We ran PBEsol on HSE06 geometries on Sn on Si's site next to interstitial Cu in diamond cubic Si (Fd-3m) (charge 0, spin 1/2, about C2v symmetry, nucleus: Si with 4 Si at 2.34 to 2.36 Å, 4.77 Å from the atom with the most spin, mean of 2 alike) (remark: probably depends on the cell's size; the isotropic part lacks core polarization) and found that its isotropic hyperfine interaction with the ²⁹Si nucleus is -47.9 MHz and its ²⁹Si anisotropic HFCC A_aniso (A∥ = A_iso + 2A_aniso) is -1.35 MHz.

When copper on the silicon site in 3C-silicon carbide (3C polytype, charge +1, spin 1, about C3v symmetry, nucleus: Si with 4 C at 1.88 to 1.89 Å, 3.06 Å from the atom with the most spin, mean of 3 alike) is calculated with r²SCAN on HSE06 geometries (remark: the isotropic part lacks core polarization), the isotropic hyperfine interaction with the ²⁹Si nucleus is 8.12 MHz and the ²⁹Si anisotropic HFCC A_aniso (A∥ = A_iso + 2A_aniso) is 0.21 MHz.

We ran PBEsol on HSE06 geometries on gallium on the silicon site paired with germanium on the silicon site in alpha-quartz silica (charge 0, spin 1/2, about C1 symmetry, nucleus: Si with 4 O at 1.60 to 1.62 Å, 3.62 Å from the atom with the most spin) (remark: HSE06, which gave the structure, may spread the hole too far; the isotropic part lacks core polarization) and found that its isotropic hyperfine interaction with the ²⁹Si nucleus is 1.92 MHz and its ²⁹Si anisotropic HFCC A_aniso (A∥ = A_iso + 2A_aniso) is -0.27 MHz.

We ran r²SCAN on HSE06 geometries on C on N's site next to Si on N's site in beta-Si3N4 (P63/m) (charge +1, spin 1/2, on the N site with 3 Si at a mean 1.73 Å and the N site with 3 Si at a mean 1.73 Å, about C1 symmetry, nucleus: Si with 3 N at 1.70 to 1.72 Å and 1 Si at 2.21 Å, 2.21 Å from the atom with the most spin) (remark: this charge is never the stable one; the isotropic part lacks core polarization) and found that its isotropic hyperfine interaction with the ²⁹Si nucleus is -26.9 MHz and its ²⁹Si anisotropic HFCC A_aniso (A∥ = A_iso + 2A_aniso) is -4.91 MHz.

We ran HSE06 on boron on the silicon site paired with a hydrogen interstitial in zircon-type hafnium silicate (charge +1, spin 1/2, about C1 symmetry, nucleus: Si with 4 O at 1.62 to 1.63 Å, 3.2 Å from the atom with the most spin) (remark: the isotropic part lacks core polarization) and found that its isotropic hyperfine interaction with the ²⁹Si nucleus is 1.02 MHz and its ²⁹Si anisotropic HFCC A_aniso (A∥ = A_iso + 2A_aniso) is -0.36 MHz.

When cobalt on the silicon site in sinoite (disilicon dinitride oxide) (charge 0, spin 5/2, about C1 symmetry, nucleus: Si with 1 O at 1.62 Å and 3 N at 1.71 to 1.73 Å, 2.98 Å from the atom with the most spin) is calculated with DD-PBE0 on HSE06 geometries (remark: the isotropic part lacks core polarization), the isotropic hyperfine interaction with the ²⁹Si nucleus is -0.85 MHz and the ²⁹Si anisotropic HFCC A_aniso (A∥ = A_iso + 2A_aniso) is -0.64 MHz.